Computed values

[HISS] silicon vacancy close to the Si(110)/SiO₂ interface, 1.0 Å into the Si from interface 1, at a site bonded to 1 O + 3 Si (remark: one site in one model; one charge is only metastable; includes a wider rearrangement of the stack; not converged with the cell's size; the same calculation in HSE06 missed its lab check): transition level above valence band of Si (+2/+1) = -0.07 eV